Simulation summary

normal spinel zinc orthostannate, N substitutional on O, 12.5% N doping by RPBE+D3 → net spin moment of the cell 1 μB, largest spin moment on one atom 0.398 μB
ordered Si₀.₅Ge₂.₅N₄ (#6), neutral Ge vacancy (site 1 of 5), supercell size: 28 atoms by PBEsol+D3 (remark: doubtful: the moment doesn't fit the electron count, so bands are partly filled on this k-mesh) → net spin moment of the cell 3.603 μB, largest spin moment on one atom 0.875 μB
lanthanum aluminate (#63), Mg substitutional on Al (site 2 of 2), on 1 of 6 sublattice sites by DFT (r2SCAN) → net spin moment of the cell 1 μB, largest spin moment on one atom 0.187 μB
Al₃InGa₂N₆ (#1), neutral Ga vacancy (site 2 of 2), supercell size: 36 atoms by DFT-PBE → net spin moment of the cell 3 μB, largest spin moment on one atom 0.464 μB
beta-silicon nitride, C substitutional on N (site 1 of 2), on 1 of 16 sublattice sites by AM05 (remark: doubtful: the moment doesn't fit the electron count, so bands are partly filled on this k-mesh) → net spin moment of the cell 0.501 μB, largest spin moment on one atom 0.261 μB
Cd₂HgZn₂S₅ (#160), Ag substitutional on Zn (site 2 of 2), on 1 of 8 sublattice sites by DFT (r2SCAN) (remark: doubtful) → net spin moment of the cell 0.476 μB, largest spin moment on one atom 0.088 μB
Ba₂SrHfTi₂O₉ (#156), neutral interstitial Sr, supercell size: 30 atoms by rSCAN (remark: doubtful) → net spin moment of the cell 0.221 μB, largest spin moment on one atom 0.382 μB
stannite Cu₂HgSnS₄, neutral Sn vacancy, supercell size: 32 atoms by PBE+D3(BJ) (remark: doubtful: the moment doesn't fit the electron count, so bands are partly filled on this k-mesh) → net spin moment of the cell 0.882 μB, largest spin moment on one atom 0.066 μB
K₃NaCr₂O₈ (#164), Sr substitutional on K (14-fold site), on 1 of 6 sublattice sites by DFT (r2SCAN) → net spin moment of the cell 1 μB, largest spin moment on one atom 0.672 μB
In₃GaTe₂Se₂ (#156), Ge substitutional on In (next to 1 In and 3 Te), on 1 of 12 sublattice sites by r2SCAN+rVV10 (remark: doubtful: the moment doesn't fit the electron count, so bands are partly filled on this k-mesh) → net spin moment of the cell 0.658 μB, largest spin moment on one atom 0.073 μB
galena (lead sulfide) (#225), neutral S on the Pb site, supercell size: 32 atoms by DFT-PBE (remark: doubtful) → net spin moment of the cell 2 μB
ordered In₀.₅Ga₁.₅O₃ (#146), neutral Ga vacancy (site 2 of 3), supercell size: 40 atoms by DFT-PBEsol (remark: doubtful) → net spin moment of the cell 3 μB
Sn₃Ge₂SiN₈ (#6), C substitutional on N (site 8 of 8), 12.5% C doping by DFT-PBEsol → net spin moment of the cell 1 μB, largest spin moment on one atom 0.350 μB
ZnPS₃ (#12), Bi substitutional on S (site 1 of 2), on 1 of 18 sublattice sites by DFT (LDA) (remark: doubtful) → net spin moment of the cell 0.000 μB, largest spin moment on one atom 0.000 μB
ordered Ga₀.₅Al₀.₅As (#156), Si substitutional on As (site 1 of 6), on 1 of 18 sublattice sites by DFT (r2SCAN) (remark: doubtful) → net spin moment of the cell 0.257 μB, largest spin moment on one atom 0.025 μB
ZnCo₂S₄ (#141), Sb substitutional on Zn, on 1 of 4 sublattice sites by B3LYP (remark: doubtful) → net spin moment of the cell 1 μB
ordered GaP₀.₅As₀.₅ (#216), neutral P on the Ga site (next to 4 P), supercell size: 32 atoms by revPBE (remark: doubtful) → net spin moment of the cell 0.189 μB, largest spin moment on one atom 0.022 μB
ordered Hf₀.₇₅Zr₀.₂₅S₂ (#164), neutral S vacancy (site 2 of 4), supercell size: 36 atoms by DFT-PBE (remark: doubtful) → net spin moment of the cell 0.000 μB
calcium iodide (#58), neutral H in an interstitial position, supercell size: 24 atoms by r2SCAN+rVV10 → net spin moment of the cell 1 μB, largest spin moment on one atom 0.492 μB
scandium aluminate (#161), Sn substitutional on Al, on 1 of 8 sublattice sites by DFT-PBE → net spin moment of the cell 1 μB, largest spin moment on one atom 0.607 μB
α-germanium nitride, O substitutional on N (site 3 of 4), on 1 of 16 sublattice sites by DFT-PBE (remark: doubtful) → net spin moment of the cell 0.277 μB, largest spin moment on one atom 0.018 μB
LiPSe₂ (#9), I substitutional on Se (2-fold site), (100) biaxial strain ε∥ = +2.4% (ordered-cell indexing), 1 of 16 sublattice sites by RPBE (remark: doubtful) → net spin moment of the cell 0.038 μB, largest spin moment on one atom 0.004 μB
YSc₂Al₂N₅ (#160), neutral Sc vacancy (site 1 of 2), supercell size: 40 atoms by DFT-PBEsol (remark: doubtful) → net spin moment of the cell 0.219 μB, largest spin moment on one atom 0.100 μB
HfZr2TiO8 (Pm), neutral H interstitial, 24-atom cell by DFT-PBEsol → net spin moment of the cell 1 μB, largest spin moment on one atom 0.452 μB